Na2AuIn (F-43m)
functional: r2SCAN
photon-energy span of the optically clear window above the lowest-lying plasmon mode: 0.00 eV
spectral width of the hyperbolic region: 0.00 eV
C* (CIE L*C*h): 27
color coordinate L*: 79
red–green coordinate a*: 24
b*: 12

MgAu2Ga (P63/mmc)
functional: r2SCAN
root-mean-square Fermi speed ⟨v_F²⟩^(1/2): 11.69 10⁵ m/s

Cs2BrCl5 (R-3m)
functional: r²SCAN+rVV10
calculated E_gap: 2.66 eV

Sr2Mg2P2Te (R-3m)
functional: r²SCAN+rVV10
net spin moment: 0.00 Bohr magnetons per atom

RbSnBrF2 (P21/m)
functional: an independent-particle absorption spectrum (r²SCAN+rVV10, shifted to HSE06's gap)
independent-particle electronic dielectric constant: 3.38
variation of the optical absorption onset with polarisation: 0.71 eV
calculated absorption onset offset E_onset − Eg: 0.02 eV

NaPd2S3 (P63mc)
functional: r²SCAN+rVV10
mass per unit volume: 4.64 g cm⁻³
formation energy with respect to competing phases: 27 meV/atom
cohesive energy per atom: 3.84 eV/atom

KLaS2 (R-3m)
functional: r²SCAN+rVV10
εs: 11.6

SrZnOTe (R3m)
functional: r2SCAN
heat of formation: -1.83 eV/atom

LiBaSb (P63/mmc)
functional: an independent-particle absorption spectrum (r²SCAN+rVV10, shifted to HSE06's gap)
589 nm birefringence: 0.309
index of refraction at 589 nm: 3.94
calculated absorption onset offset E_onset − Eg: 0.23 eV

SrPd2Zn3 (P6/mmm)
functional: PBEsol
bulk resistivity at room temperature: 10.7 μΩ·cm

TlAlTe2 (I4/mcm)
functional: r²SCAN with spin-orbit coupling
r2SCAN+SOC band gap: 0.69 eV

WO3 (R-3c)
functional: r2SCAN
calculated E_gap: 1.35 eV
experimental value: WO3 (P21/c): band gap 2.7 eV (indirect)